Calculated properties

At the rev-vdW-DF2 level, the HfSi(210) surface reaction SiClF* → SiF* + Cl* (Si-terminated slab, cell edges b < c < a) shows a Si-Cl distance in the transition state (breaking bond) of 2.79 Å, a magnitude of the transition state's imaginary frequency (rigid slab) of 71 cm-1, a net Bader charge on the adsorbate in the transition state of -0.73 e and a zero-point correction to the forward barrier of -0.01 eV.

At the r²SCAN ΔSCF on r²SCAN+rVV10 geometries level, a C atom (in C5H7NiO2; bonded to O and 2 C; one of 2 alike) of the adsorbed product of the step O-H* + Ni(acac)2 → O-Ni(acac)* + Hacac on low-cristobalite SiO₂ (101) facet terminated by single silanols at 4.9/nm² (coverage 0.61 × 10¹⁴ cm⁻²) (remark: not checked against measurements; the product may have lower forms) shows a core-level C 1s binding-energy shift (relative to C bonded to O and 2 C in gaseous Ni(acac)2) of 0.81 eV, an initial-state part of the C 1s shift (relative to C bonded to O and 2 C in gaseous Ni(acac)2) of 1.08 eV and a final-state (screening) part of the C 1s shift (relative to C bonded to O and 2 C in gaseous Ni(acac)2) of -0.27 eV.

At the LAK on r²SCAN geometries level, an O atom (bonded to 1 Ga and 3 Zn at 1.85 to 2.10 Å) (the highest in coupling of 3 such) in non-crystalline Ga-Zn oxide of metal composition Ga:Zn = 1:2 (quenched, defect-free, sample ID 7) (remark: such values missed their lab check; a learned potential made the glass) shows a quadrupole coupling C_Q of ¹⁷O of 2.65 MHz.

According to r²SCAN+rVV10//rev-vdW-DF2, the reaction 5 Ti(CH3)Cl3(g) + 21/2 SiH3CH3(g) → Ti5Si3(s) + 15/2 SiH2Cl2(g) + 1/2 H2(g) + 31/2 CH4(g) (remark: this method missed its lab check, putting depositions too far uphill) has an electronic reaction energy of -6.61 eV, a reaction free energy with each gas at 1 bar (200 °C) of -8.92 eV, a reaction free energy with each gas at 1 bar (300 °C) of -9.58 eV and a reaction free energy with each gas at 1 bar (400 °C) of -10.22 eV.